| crystal | space group | system | theory | remark | result |
|---|---|---|---|---|---|
| Co/Si-terminated CoSi2(110) with adsorbed Co(CO)2(NO) | - | - | rev-vdW-DF2 | this method missed its lab check | energy of formation from Co(s), CH4(g), H2O(g), NH3(g) and H2(g) 4.62 eV |
| gas-phase dissociation CuF(vtms)⁺ (rearranged) → Cu(vtms) + F⁺ | - | vtms: vinyltrimethylsilane | ωB97M-V//ωB97X-D3(BJ) | not checked against measurements; the double hybrid and the other functionals disagree | ΔE of dissociation at 0 K 14.48 eV |
| amorphous InGaZnO4 | - | O atom (bonded to 2 In, 1 Ga and 1 Zn; 3.97 Å from the defect) at interstitial H (charge -1; as H on metal; nearest metals Zn at 1.6 Å, In at 2.1 Å, Zn at 2.8 Å, In at 3.0 Å and Ga at 3.3 Å) | r2SCAN meta-GGA | not checked against measurements; a learned potential made the glass; usually not the lowest form at this charge; without the cell's charged background, about 0.2 eV higher per unit of positive charge; with the core hole its sign may differ | O 1s XPS binding energy shift (initial-state approximation) referenced to the mean of all O sites in the defect-free film 0.42 eV; initial-state O 1s core-level binding energy shift relative to the same atom in the defect-free structure 0.13 eV |
| amorphous Al2O3 with 7.2 OH per nm² | - | O atom (bonded to C and Ti, and to Al of the surface) of intact adsorbed Ti(OMe)4, coverage 0.90 per nm² | HSE06 ΔSCF on r2SCAN+rVV10 geometries | not checked against measurements; one small patch, and a learned potential made the glass; the surface is metastable, as it has a lower form | core-level O 1s binding-energy shift (relative to O bonded to C and Ti in gaseous Ti(OMe)4) 0.73 eV |
| Si(001)-(2×1):H surface, apart from the reacting sites | - | reaction SiH2CH3* + H* → SiH2* + CH4(g) (elimination from an adsorbed fragment; the group's CH3 leaves with the other site's H) at neighbouring atoms of two dimers in one row (Si-SiH2CH3 and Si-H), 2.36 nm² cell | r2SCAN+rVV10 | not checked against measurements; the path's product lies well above the lowest | activation energy of the reverse reaction starting from the adsorbed products 0.43 eV |
| bixbyite In2O3 | - | W(In) center, C2-symmetric In site, charge +3, no free-carrier scattering, 1e20 defects/cm³ | PBEsol (partly with r2SCAN force constants) + T-matrix and Boltzmann transport | the same calculation in r2SCAN missed its lab check on dopants that give free carriers; the defect's scattering is probably a little low | phonon thermal conductivity at 200 K 15.4 W/(m·K); phonon thermal conductivity at 400 K 7.71 W/(m·K); phonon thermal conductivity at 600 K 5.40 W/(m·K) |
| monoclinic (P21/c) ZrO2 with La on 12.5% of the cation sites and compensating vacancies on 3.12% of the O sites | - | stress-free, one quasi-random Zr28La4O62 cell | DFT-LDA | not checked against measurements | shortest axis of the pseudocubic unit cell 5.166 Å; intermediate axis length of the pseudocubic unit cell 5.222 Å; largest of the three pseudocubic cell lengths 5.294 Å |
| hydroxylated cubic bixbyite Y2O3(111) (initial bridging OH density 3.1 nm⁻²) at an adsorbed HF coverage of 3.1 nm⁻² | - | removal of one surface atom as H2O(g), 1.94 nm² cell | RPBE//r2SCAN+rVV10 | not checked against measurements; a rebuilt layer, which a real surface needn't reach; an upper bound | lowest removal energy found among the sites, with any ligands supplied by the surface 0.71 eV |
| non-crystalline In–Ga–Zn oxide with [In]:[Ga]:[Zn] = 1:1:4 | - | O atom (neighbours Ga at 1.87 Å (which has 5 O), Zn at 2.00 Å (4 O), Zn at 2.04 Å (5 O), In at 2.32 Å (6 O)), defect-free, quenched sample 1, 1 eV broadening, energy scale calibrated to ZnO's measured peak | r2SCAN with half a core hole | not checked against measurements; a learned potential made the glass | cross section at the 1st of 3 maxima in the O K-edge NEXAFS spectrum 0.78 Mb; cross section at the 2nd of 3 maxima in the O K-edge NEXAFS 1.09 Mb; absolute height of the 3rd of 3 oxygen K-edge absorption peaks 0.98 Mb |
| SiC (polytype 4H, P63mc) with 3.8×10²⁰ cm⁻³ of As impurities at 0.781% occupancy of the C sublattice | - | periodic array of neutral dopants, site beside 4 Si (hexagonal), at the undoped r2SCAN lattice, site symmetry 3m, no spin-orbit coupling | r2SCAN meta-GGA | not checked against measurements; another form is close in energy, and other methods may prefer it | ΔE_V on doping (host-core aligned) 0.012 eV; fraction of spectral weight preserved at the valence band edge 98 %; As character at the top of the valence band 1.7 %; conduction-band shift ΔE_c relative to the undoped crystal, aligned at the host cores -0.053 eV; spectral weight retained by the conduction band edge 92 %; As character at the bottom of the conduction band 1.0 % |
| one Mo adatom at the A step of Ru(0001), the step with a square microfacet | - | - | transition-state theory on r2SCAN+rVV10 with PBEsol's prefactor | this method missed its lab check on barriers; the slab's magnetism may be an artefact | rate constant k(25 °C) per path for terrace hops 330 s⁻¹; rate constant k(100 °C) per path for terrace hops 33000 s⁻¹; rate constant k(250 °C) per path for terrace hops 6.3e+06 s⁻¹; rate constant k(400 °C) per path for terrace hops 1.2e+08 s⁻¹ |
| MoF6 adsorbed on Si0.5Ge0.5(100)-(2×1), with one H on each dimer atom | - | coverage 0.82 per nm², intact | RPBE-D3//r2SCAN+rVV10 | not checked against measurements; the gap nearly closes, so it's sensitive to the cell and method; one random arrangement of the alloy; at best metastable, as a reacted form is lower in r2SCAN+rVV10 | adsorption energy, negative when adsorption is favourable -0.66 eV |
| beta-Si3N4 | - | V(N) center, on the N site with 3 Si neighbours at a mean 1.73 Å, net spin 0 μB at charge +1 and 1 μB at charge 0 | DD-r2SCAN | such values missed their lab check | PL FWHM (0 K, hole capture, initial charge 0) 0.55 eV |
| LuSi (lutetium silicide) | Cmcm | Lu(i) center, in an open site, not as a dumbbell, lowest such form found | PBEsol + dilute-defect thermodynamics | not checked against measurements | E_f^eff (300 °C, stoichiometric) 6.44 eV; Arrhenius formation energy at 300 °C in Lu-rich material (0.2 at.% excess Lu) 4.16 eV; Arrhenius formation energy at 300 °C in Si-rich material (0.2 at.% excess Si) 7.71 eV |
| HfO2(-111) (monoclinic, hydroxylated, terminal OH 2.3/nm², bridging OH 2.3/nm²) | - | band of the bend of OH bonded to two Hf (the higher in wavenumber of 2 such; 2 modes per cell) at the reacting site before the step O-H* + WF6 → O-WF5* + HF, 1.3 nm² cell | DFT (PBEsol) | not checked against measurements; rough, from few k-points | IR intensity per cell summed over both in-plane directions 220 km/mol |
| Y2CH2 | P-3m1 | r2SCAN structure | LAK | its Fermi surface is small, so slight doping could change this greatly | Fermi velocity averaged over the Fermi surface 3.51 ×10⁵ m/s |